Simulation summary

When As2 S6 Sn1 Tl2 (space group #147) is calculated with r2SCAN+rVV10, the calculated density is 5.22 g/cm³, the E_hull (compound itself excluded from the hull) is -18 meV per atom and the cohesion energy is 3.36 eV/atom. In the lab, it shows a density of 5.24 g/cm³ (erniggliite, X-ray density).

When Ti10CuSn6 (space group P-31m) is calculated with r²SCAN, the calculated density is 6.60 g/cm³, the E_hull (compound itself excluded from the hull) is 17 meV per atom, the cohesion energy is 4.51 eV/atom and the electronic density of states at the Fermi level N(EF) is 0.69 per eV per atom.

When C2 Cr1 Sc1 (space group #62) is calculated with GGA-PBEsol, the calculated density is 4.99 g/cm³, the E_hull (compound itself excluded from the hull) is 99 meV per atom and the electronic density of states at the Fermi level N(EF) is 0.56 per eV per atom.

We ran HSE on Y₂Hf₂O₇ pyrochlore and found that its calculated density is 7.53 g/cm³ and its E_hull (compound itself excluded from the hull) is 38 meV per atom.

We ran r²SCAN on Ca2 Pd2 Sb1 (space group #43) and found that its calculated density is 5.97 g/cm³, its E_hull (compound itself excluded from the hull) is 71 meV per atom, its cohesion energy is 3.86 eV/atom and its electronic density of states at the Fermi level N(EF) is 0.58 per eV per atom.

When TaSb3O8 (space group Pc) is calculated with r2SCAN+rVV10, the calculated density is 7.10 g/cm³, the E_hull (compound itself excluded from the hull) is 0 meV per atom and the cohesion energy is 5.27 eV/atom.

When Ag9GaSe6 (space group P213) is calculated with r2SCAN+rVV10, the calculated density is 7.36 g/cm³, the E_hull (compound itself excluded from the hull) is 0 meV per atom and the cohesion energy is 3.21 eV/atom.

When Ag1 In1 S5 Zn3 (space group #1) is calculated with r²SCAN, the calculated density is 4.48 g/cm³, the E_hull (compound itself excluded from the hull) is 15 meV per atom and the cohesion energy is 3.24 eV/atom.

When Au2 Pd3 Sc1 (space group #65) is calculated with r²SCAN, the calculated density is 12.88 g/cm³, the E_hull (compound itself excluded from the hull) is -16 meV per atom, the cohesion energy is 4.51 eV/atom and the electronic density of states at the Fermi level N(EF) is 0.31 per eV per atom.

When As2 Se2 Te1 (space group #14) is calculated with r²SCAN, the calculated density is 4.88 g/cm³, the E_hull (compound itself excluded from the hull) is -3 meV per atom and the cohesion energy is 2.71 eV/atom.

We ran r²SCAN on Au4 Sc1 (space group #87) and found that its calculated density is 15.62 g/cm³, its E_hull (compound itself excluded from the hull) is -37 meV per atom, its cohesion energy is 4.13 eV/atom and its electronic density of states at the Fermi level N(EF) is 0.29 per eV per atom.

We ran r²SCAN on HfO2 (space group Pca21) and found that its calculated density is 10.47 g/cm³, its E_hull (compound itself excluded from the hull) is 20 meV per atom and its cohesion energy is 7.80 eV/atom. In experiments on HfO2 (phase not stated), the density is 10.108 g/cm³ (X-ray diffraction) and the cohesive energy is 7.815 eV per atom (heats of formation).

We ran r2SCAN+rVV10 on Cs1 I2 (space group #139) and found that its calculated density is 4.13 g/cm³, its E_hull (compound itself excluded from the hull) is 38 meV per atom and its cohesion energy is 2.43 eV/atom.

When Br1 S1 Y1 (space group #59) is calculated with r2SCAN+D4, the calculated density is 3.74 g/cm³ and the E_hull (compound itself excluded from the hull) is -14 meV per atom. As measured, it has a density of 3.79 g/cm³ (FeOCl type, X-ray density).

When O6 Sn2 Zr1 (space group #162) is calculated with r²SCAN, the calculated density is 6.41 g/cm³, the E_hull (compound itself excluded from the hull) is 99 meV per atom and the cohesion energy is 5.61 eV/atom.

When Au1 Ba1 La1 S3 (space group #63) is calculated with r²SCAN, the calculated density is 6.04 g/cm³, the E_hull (compound itself excluded from the hull) is 42 meV per atom and the cohesion energy is 4.92 eV/atom.

When Hf1 O32 Sn15 (space group #69) is calculated with B3LYP, the calculated density is 6.90 g/cm³ and the E_hull (compound itself excluded from the hull) is 6 meV per atom.

We ran r2SCAN+rVV10 on α-quartz BeF₂ and found that its calculated density is 2.49 g/cm³, its E_hull (compound itself excluded from the hull) is -1910 meV per atom and its cohesion energy is 5.41 eV/atom. When BeF2 (amorphous, glass) is measured, the density is 1.982 g/cm³. When BeF2 (phase not stated) is measured, the cohesive energy is 1502 kJ/mol, or 5.189 eV per atom (atomization energy of the solid, per formula unit).

When Ga8 N3 O1 Ti12 (space group #155) (no spin) is calculated with r²SCAN, the calculated density is 6.20 g/cm³, the cohesion energy is 5.10 eV/atom and the electronic density of states at the Fermi level N(EF) is 0.449 per eV per atom.

When ordered SrPt₂SiAs₀.₅P₀.₅ (space group #119) is calculated with r²SCAN, the calculated density is 9.86 g/cm³, the cohesion energy is 5.09 eV/atom and the electronic density of states at the Fermi level N(EF) is 0.457 per eV per atom.

We ran r2SCAN+rVV10 on In3 Nd10 Te3 (space group #189) and found that its calculated density is 7.30 g/cm³, its E_hull (compound itself excluded from the hull) is 19 meV per atom and its electronic density of states at the Fermi level N(EF) is 0.69 per eV per atom.

When H1 Sb1 Zr1 (space group #187) is calculated with r²SCAN, the calculated density is 7.22 g/cm³, the E_hull (compound itself excluded from the hull) is -103 meV per atom, the cohesion energy is 4.27 eV/atom and the electronic density of states at the Fermi level N(EF) is 0.00 per eV per atom.

We ran r²SCAN on Al1 N1 Ti3 (space group #127) (no spin) and found that its calculated density is 4.42 g/cm³, its cohesion energy is 5.53 eV/atom and its electronic density of states at the Fermi level N(EF) is 0.669 per eV per atom.

When Hf1 N6 Sc5 (space group #12) is calculated with r²SCAN, the calculated density is 5.93 g/cm³, the E_hull (compound itself excluded from the hull) is -9 meV per atom, the cohesion energy is 6.80 eV/atom and the electronic density of states at the Fermi level N(EF) is 0.12 per eV per atom.